Calculated properties

cubic scandium oxide, Ca replacing Sc, on the 8a site with 6 O neighbours at a mean 2.12 Å by hybrid DFT (HSE06) -> minimum Ca–O interatomic distance in charge state +2 2.26 Å, distance of the Ca atom from the lattice site, charge +2 0.07 Å, minimum Ca–O interatomic distance in charge state +1 2.25 Å, distance of the Ca atom from the lattice site, charge +1 0.05 Å, minimum Ca–O interatomic distance in charge state -1 2.28 Å, distance of the Ca atom from the lattice site, charge -1 0.00 Å